According to r2SCAN+U, Ce<sub>3</sub>(BO<sub>3</sub>)<sub>2</sub>Cl<sub>3</sub> (space group P6<sub>3</sub>/m) has a 5d-projected electron count per Ce site in the occupied bands of 1.1, a band center ε_5d − E<sub>VBM</sub> of occupied Ce states of -4.65 eV, a 4f-projected electron count per Ce site in the occupied bands of 1.2, a band center ε_4f − E<sub>VBM</sub> of occupied Ce states of -0.26 eV, a 2p-projected electron count per B site in the occupied bands of 1.0 and a band center ε_2p − E<sub>VBM</sub> of occupied B states of -6.23 eV.

At the r2SCAN+U+rVV10 level, nissonite (Cu<sub>2</sub>Mg<sub>2</sub>(PO<sub>4</sub>)<sub>2</sub>(OH)<sub>2</sub>·5H<sub>2</sub>O) shows a 3d-projected electron count per Cu site in the occupied bands of 9.2, a band center ε_3d − E<sub>VBM</sub> of occupied Cu states of -2.98 eV, a 1s-projected electron count per H site in the occupied bands of 0.3, a band center ε_1s − E<sub>VBM</sub> of occupied H states of -6.69 eV, a 3p-projected electron count per P site in the occupied bands of 1.1 and a band center ε_3p − E<sub>VBM</sub> of occupied P states of -4.93 eV.

According to r2SCAN+rVV10, C11H13CrNO5S (space group P-1) has a 2p-projected electron count per C site in the occupied bands of 2.6, a band center ε_2p − E<sub>VBM</sub> of occupied C states of -5.95 eV, a 2p-projected electron count per O site in the occupied bands of 4.4, a band center ε_2p − E<sub>VBM</sub> of occupied O states of -6.36 eV, a 3p-projected electron count per S site in the occupied bands of 3.8 and a band center ε_3p − E<sub>VBM</sub> of occupied S states of -3.76 eV.

At the DFT-r2SCAN level, Cs<sub>2</sub>BaZn<sub>3</sub>F<sub>12</sub> (cesium barium zinc fluoride) (space group R-3m) shows a 2p-projected electron count per F site in the occupied bands of 5.7 and an occupied F 2p band centre relative to E<sub>F</sub> of -2.15 eV.

According to DFT-r2SCAN, Li<sub>2</sub>CaMg<sub>2</sub>Si<sub>2</sub> (lithium calcium magnesium silicide) (space group R-3m) has a 3p-projected electron count per Si site in the occupied bands of 4.4 and a band center ε_3p − E<sub>VBM</sub> of occupied Si states of -2.08 eV.

At the r2SCAN+rVV10 level, Tl<sub>4</sub>Y<sub>3</sub>InS<sub>8</sub> (thallium yttrium indium sulfide) (space group R-3m) shows a 6s-projected electron count per Tl site in the occupied bands of 1.9, a band center ε_6s − E<sub>VBM</sub> of occupied Tl states of -4.63 eV, a 6p-projected electron count per Tl site in the occupied bands of 0.9, a 4d-projected electron count per Y site in the occupied bands of 1.7, a 5s-projected electron count per In site in the occupied bands of 0.9 and a band center ε_5s − E<sub>VBM</sub> of occupied In states of -6.53 eV.

At the r2SCAN+rVV10 level, Tl2RhBr6 (space group Fm-3m) shows a 6s-projected electron count per Tl site in the occupied bands of 2.0, an occupied Tl 6s band centre relative to E<sub>F</sub> of -3.46 eV, a 6p-projected electron count per Tl site in the occupied bands of 0.8, a 4d-projected electron count per Rh site in the occupied bands of 7.6, an occupied Rh 4d band centre relative to E<sub>F</sub> of -2.62 eV and a 4p-projected electron count per Br site in the occupied bands of 5.2.

At the r2SCAN+rVV10 level, NbTe<sub>4</sub> (niobium telluride) (space group P4/mcc) shows a 4d-projected electron count per Nb site in the occupied bands of 4.3, an occupied Nb 4d band centre relative to E<sub>F</sub> of -2.96 eV, a 5s-projected electron count per Te site in the occupied bands of 1.9, an occupied Te 5s band centre relative to E<sub>F</sub> of -11.70 eV, a 5p-projected electron count per Te site in the occupied bands of 4.1 and an occupied Te 5p band centre relative to E<sub>F</sub> of -3.42 eV.

At the DFT-r2SCAN level, the La-Y-Ag-Al compound LaYAgAl (space group F-43m) shows a 5d-projected electron count per La site in the occupied bands of 2.4, an occupied La 5d band centre relative to E<sub>F</sub> of -1.97 eV, a 4f-projected electron count per La site in the occupied bands of 0.1, an occupied La 4f band centre relative to E<sub>F</sub> of -1.30 eV, a 4d-projected electron count per Y site in the occupied bands of 1.8 and an occupied Y 4d band centre relative to E<sub>F</sub> of -1.82 eV.

According to DFT-r2SCAN, the Pt-Sn compound Pt<sub>5</sub>Sn (space group R32) has a 5d-projected electron count per Pt site in the occupied bands of 9.0, an occupied Pt 5d band centre relative to E<sub>F</sub> of -3.25 eV, a 5s-projected electron count per Sn site in the occupied bands of 1.3, an occupied Sn 5s band centre relative to E<sub>F</sub> of -8.86 eV, a 5p-projected electron count per Sn site in the occupied bands of 2.6 and an occupied Sn 5p band centre relative to E<sub>F</sub> of -5.11 eV.

According to DFT-r2SCAN, the Ba-Pd-Al compound Ba<sub>2</sub>PdAl<sub>2</sub> (space group R-3m) has a 5p-projected electron count per Ba site in the occupied bands of 6.0, an occupied Ba 5p band centre relative to E<sub>F</sub> of -14.26 eV, a 4d-projected electron count per Pd site in the occupied bands of 9.4, an occupied Pd 4d band centre relative to E<sub>F</sub> of -3.51 eV, a 3p-projected electron count per Al site in the occupied bands of 2.5 and an occupied Al 3p band centre relative to E<sub>F</sub> of -2.44 eV.

At the r2SCAN+U level, RbCeScCl<sub>6</sub> (rubidium cerium scandium chloride) (space group C2/c) shows a 3d-projected electron count per Sc site in the occupied bands of 1.5, a band center ε_3d − E<sub>VBM</sub> of occupied Sc states of -3.71 eV, a 3p-projected electron count per Cl site in the occupied bands of 5.5 and a band center ε_3p − E<sub>VBM</sub> of occupied Cl states of -5.51 eV.

According to DFT-r2SCAN, Ba2RuPdGa6 (space group R-3m) has a 4s-projected electron count per Ga site in the occupied bands of 1.2, an occupied Ga 4s band centre relative to E<sub>F</sub> of -6.44 eV, a 4p-projected electron count per Ga site in the occupied bands of 2.2 and an occupied Ga 4p band centre relative to E<sub>F</sub> of -3.04 eV.

According to DFT-r2SCAN, the Sc-Zr-Pd compound ScZrPd (space group Cmcm) has a 3d-projected electron count per Sc site in the occupied bands of 1.7, an occupied Sc 3d band centre relative to E<sub>F</sub> of -1.99 eV, a 4d-projected electron count per Zr site in the occupied bands of 3.2, an occupied Zr 4d band centre relative to E<sub>F</sub> of -1.47 eV, a 4d-projected electron count per Pd site in the occupied bands of 9.2 and an occupied Pd 4d band centre relative to E<sub>F</sub> of -3.71 eV.

According to DFT-r2SCAN, the W-Ni-Pt compound WNi<sub>8</sub>Pt<sub>3</sub> (space group Pm) has a 5d-projected electron count per W site in the occupied bands of 5.0, an occupied W 5d band centre relative to E<sub>F</sub> of -3.59 eV, a 3d-projected electron count per Ni site in the occupied bands of 8.8, an occupied Ni 3d band centre relative to E<sub>F</sub> of -2.11 eV, a 5d-projected electron count per Pt site in the occupied bands of 9.0 and an occupied Pt 5d band centre relative to E<sub>F</sub> of -4.11 eV.

At the DFT-r2SCAN level, CaAg<sub>2</sub>SnSe<sub>4</sub> (calcium silver tin selenide) (space group Imma) shows a 4d-projected electron count per Ag site in the occupied bands of 9.8, an occupied Ag 4d band centre relative to E<sub>F</sub> of -3.42 eV, a 5s-projected electron count per Sn site in the occupied bands of 1.4, an occupied Sn 5s band centre relative to E<sub>F</sub> of -7.15 eV, a 5p-projected electron count per Sn site in the occupied bands of 2.0 and a 4p-projected electron count per Se site in the occupied bands of 4.8.

At the DFT-r2SCAN level, the Mg-Ga compound Mg<sub>3</sub>Ga<sub>5</sub> (space group Cmcm) shows a 4s-projected electron count per Ga site in the occupied bands of 1.2, an occupied Ga 4s band centre relative to E<sub>F</sub> of -6.80 eV, a 4p-projected electron count per Ga site in the occupied bands of 2.6 and an occupied Ga 4p band centre relative to E<sub>F</sub> of -3.52 eV.

According to r2SCAN+U, BaSnVF<sub>6</sub> (barium tin vanadium fluoride) (space group P1) has a 5p-projected electron count per Ba site in the occupied bands of 5.9, a band center ε_5p − E<sub>VBM</sub> of occupied Ba states of -13.46 eV, a 5s-projected electron count per Sn site in the occupied bands of 1.7, a band center ε_5s − E<sub>VBM</sub> of occupied Sn states of -5.69 eV, a 5p-projected electron count per Sn site in the occupied bands of 0.8 and a band center ε_5p − E<sub>VBM</sub> of occupied Sn states of -6.09 eV.

At the DFT-r2SCAN level, TbMoB<sub>4</sub> (terbium molybdenum boride) (space group Pbam) shows a 5d-projected electron count per Tb site in the occupied bands of 2.0, a band center ε_5d − E<sub>VBM</sub> of occupied Tb states of -3.61 eV, a 4d-projected electron count per Mo site in the occupied bands of 5.0, a band center ε_4d − E<sub>VBM</sub> of occupied Mo states of -3.06 eV, a 2p-projected electron count per B site in the occupied bands of 2.5 and a band center ε_2p − E<sub>VBM</sub> of occupied B states of -4.16 eV.

According to DFT-r2SCAN, Ca2MgNi9 (space group R-3m) has a 3d-projected electron count per Ni site in the occupied bands of 8.9 and an occupied Ni 3d band centre relative to E<sub>F</sub> of -1.86 eV.

According to DFT-r2SCAN, antiperovskite Sc3InN (space group Pm-3m) has a 3d-projected electron count per Sc site in the occupied bands of 1.7, an occupied Sc 3d band centre relative to E<sub>F</sub> of -2.36 eV, a 5s-projected electron count per In site in the occupied bands of 1.2, an occupied In 5s band centre relative to E<sub>F</sub> of -6.40 eV, a 5p-projected electron count per In site in the occupied bands of 2.9 and an occupied In 5p band centre relative to E<sub>F</sub> of -2.15 eV.

At the r2SCAN+rVV10 level, CuZnTe2 (space group I-42d) shows a 5p-projected electron count per Te site in the occupied bands of 4.8 and an occupied Te 5p band centre relative to E<sub>F</sub> of -2.62 eV.

At the DFT-r2SCAN level, the Sc-Zr-Ga-Al compound ScZrGaAl (space group P2/m) shows a 3d-projected electron count per Sc site in the occupied bands of 1.9, an occupied Sc 3d band centre relative to E<sub>F</sub> of -1.69 eV, a 4d-projected electron count per Zr site in the occupied bands of 3.2, an occupied Zr 4d band centre relative to E<sub>F</sub> of -1.83 eV, a 4s-projected electron count per Ga site in the occupied bands of 1.1 and an occupied Ga 4s band centre relative to E<sub>F</sub> of -6.67 eV.

According to DFT-r2SCAN, Fr<sub>2</sub>NaTlF<sub>6</sub> (francium sodium thallium fluoride) (space group Fm-3m) has a 6s-projected electron count per Tl site in the occupied bands of 0.7, a band center ε_6s − E<sub>VBM</sub> of occupied Tl states of -4.13 eV, a 6p-projected electron count per Tl site in the occupied bands of 0.6, a band center ε_6p − E<sub>VBM</sub> of occupied Tl states of -2.36 eV, a 2p-projected electron count per F site in the occupied bands of 5.7 and a band center ε_2p − E<sub>VBM</sub> of occupied F states of -0.81 eV.

At the DFT-r2SCAN level, the Gd-Co-Ga compound Gd<sub>2</sub>Co<sub>3</sub>Ga<sub>9</sub> (space group Cmcm) shows a 4s-projected electron count per Ga site in the occupied bands of 1.0, an occupied Ga 4s band centre relative to E<sub>F</sub> of -6.58 eV, a 4p-projected electron count per Ga site in the occupied bands of 2.1 and an occupied Ga 4p band centre relative to E<sub>F</sub> of -3.65 eV.

According to DFT-r2SCAN, the Tm-Zn compound Tm<sub>2</sub>Zn<sub>17</sub> (space group R-3m) has a 5d-projected electron count per Tm site in the occupied bands of 3.1, an occupied Tm 5d band centre relative to E<sub>F</sub> of -2.25 eV, a 3d-projected electron count per Zn site in the occupied bands of 10 and an occupied Zn 3d band centre relative to E<sub>F</sub> of -7.84 eV.

At the DFT-r2SCAN level, AcNiPuS<sub>4</sub> (actinium nickel plutonium sulfide) (space group P-1) shows a 5f-projected electron count per Pu site in the occupied bands of 5.2, a band center ε_5f − E<sub>VBM</sub> of occupied Pu states of -1.32 eV, a 3p-projected electron count per S site in the occupied bands of 4.6 and a band center ε_3p − E<sub>VBM</sub> of occupied S states of -3.27 eV.

According to r2SCAN+U+rVV10, V<sub>3</sub>SeI<sub>3</sub>Br<sub>4</sub> (space group P1) has a 3d-projected electron count per V site in the occupied bands of 3.6, a band center ε_3d − E<sub>VBM</sub> of occupied V states of -1.89 eV, a 4p-projected electron count per Se site in the occupied bands of 4.6, a band center ε_4p − E<sub>VBM</sub> of occupied Se states of -1.99 eV, a 5p-projected electron count per I site in the occupied bands of 5.2 and a band center ε_5p − E<sub>VBM</sub> of occupied I states of -2.23 eV.

According to DFT-r2SCAN, BaPdCu<sub>5</sub>P<sub>2</sub> (barium palladium copper phosphide) (space group P4/mmm) has a 5p-projected electron count per Ba site in the occupied bands of 6.0, an occupied Ba 5p band centre relative to E<sub>F</sub> of -13.78 eV, a 4d-projected electron count per Pd site in the occupied bands of 9.6, an occupied Pd 4d band centre relative to E<sub>F</sub> of -2.46 eV, a 3d-projected electron count per Cu site in the occupied bands of 9.8 and an occupied Cu 3d band centre relative to E<sub>F</sub> of -3.02 eV.

At the DFT-r2SCAN level, Sc4Co2RuSn (space group R-3m) shows a 5s-projected electron count per Sn site in the occupied bands of 1.4, an occupied Sn 5s band centre relative to E<sub>F</sub> of -7.99 eV, a 5p-projected electron count per Sn site in the occupied bands of 3.4 and an occupied Sn 5p band centre relative to E<sub>F</sub> of -2.74 eV.

At the DFT-r2SCAN level, HfTi<sub>2</sub>NbC<sub>4</sub> (hafnium titanium niobium carbide) (space group P2/m) shows a 5d-projected electron count per Hf site in the occupied bands of 2.9, a 3d-projected electron count per Ti site in the occupied bands of 2.7, an occupied Ti 3d band centre relative to E<sub>F</sub> of -3.44 eV, a 4d-projected electron count per Nb site in the occupied bands of 3.8, a 2p-projected electron count per C site in the occupied bands of 3.3 and an occupied C 2p band centre relative to E<sub>F</sub> of -3.60 eV.

At the DFT-r2SCAN level, the Sr-Rh-Ga compound SrRh<sub>2</sub>Ga<sub>2</sub> (space group Fddd) shows a 4d-projected electron count per Rh site in the occupied bands of 8.5, an occupied Rh 4d band centre relative to E<sub>F</sub> of -2.36 eV, a 4s-projected electron count per Ga site in the occupied bands of 1.3, an occupied Ga 4s band centre relative to E<sub>F</sub> of -6.59 eV, a 4p-projected electron count per Ga site in the occupied bands of 2.1 and an occupied Ga 4p band centre relative to E<sub>F</sub> of -2.69 eV.